DFT results

At the PBE+D3(BJ) level, orthorhombic niobium molybdenum selenide (NbMo3Se8) in Pmm2, no. 25 (-0.75% biaxial strain in the (001) plane) shows a strain-induced change in total energy of 1.084 meV atom⁻¹ and a mean in-plane stress σ∥ (positive = tensile) of -1.005 GPa.